Computed values

When rhombohedral ScNbCo2Sn2 (R3m, #160) is calculated with DFT-LDA, the density of states N(E) averaged over approximately EF ± 0.2 eV is 1.145 states/eV per atom.

We ran DFT-LDA on monoclinic MnBi2SnO6 (Cm, #8) and found that its density of states N(E) averaged over approximately EF ± 0.2 eV is 0.108 states/eV per atom, its spin polarisation near the Fermi level is 17.30 % and its maximum local spin moment is 4.491 μ_B.